cadmium telluride [Pbca], (0 0 1) slab, 8.0 Å thin film by DFT (LDA) -> ionization potential 5.7 eV [measured: CdTe (F-43m): ionisation energy 5.9 eV (photoemission threshold)]
ordered ZnS0.5Se0.5 [Cm], tellurium-for-sulfur substitution (site 1 of 3), 1/9 substitution by DFT-HSE06 -> calculated widest gap near the Fermi level 2.607 eV, calculated gap between filled and empty levels 2.607 eV
Al5In3N7P [P3m1] by mBEEF -> density of states within about 0.4 eV of the Fermi level 0.125 states/eV per atom
CoIrF6 [R-3], Fe substituting for Co, 1 in 4 by DFT-PBEsol -> substitution energy -1.2 eV
As3STe4Y8 [R-3m], chlorine-for-tellurium substitution (site 2 of 2), x_Cl = 12.5% by DFT-r2SCAN -> lattice constant a 8.300 Å, lattice constant c 21.11 Å, mean distance from the doped site to its 6 nearest neighbours 3.131 Å, change in volume per atom -1.032 %
ordered In0.25Al0.75P0.25Sb0.75 [Pmm2], neutral vacant antimony site (site 3 of 3), 32-site supercell, all Δμ = 0 relative to the elemental phases by PET-OMat-S+D3(BJ) (machine-learned potential) -> defect formation energy 3.3 eV
Ti4CrPd3 [P4/mmm], (110) surface, 8.3 Å film by DFT-PBEsol -> surface energy 2.1 J/m²
Co3GeNiSi [Pmn21] by MACE-MPA-0 (machine-learned potential) -> shear modulus (Hill average) 80.10 GPa, Young's modulus (Hill average) 212.6 GPa, Poisson's ratio (Hill average) 0.327, longitudinal speed of sound in a polycrystal 6.114 km/s, transverse speed of sound in a polycrystal 3.098 km/s, elastic Debye temperature 462.8 K
AuGa3Rh [C2/m], (1 1 0) slab, 13.1 Å thin film by DFT-HSE06 (remark: doubtful: it includes the strain energy of another functional's geometry) -> surface energy 0.8 J/m²
AsC2Hf4S [P-6m2] by optB88-vdW (remark: doubtful: it includes the strain energy of another functional's geometry) -> energy of formation -1.3 eV per atom
monoclinic lanthanum oxyorthosilicate, lutetium-for-lanthanum substitution (8-fold site), 1/8 substitution by r2SCAN+rVV10 -> calculated widest gap near the Fermi level 5.047 eV, calculated gap between filled and empty levels 5.047 eV [measured: La2SiO5 (P21/c): optical gap 4.94 eV (undoped, indirect Tauc plot, diffuse reflectance)]
ordered Si4Sn2.5Ge0.5C [Amm2] by DFT-HSE06 (remark: doubtful: it includes the strain energy of another functional's geometry) -> energy of mixing from Si4CGe3 and Si4CSn3 in the Pmm2 structure 32.34 meV/atom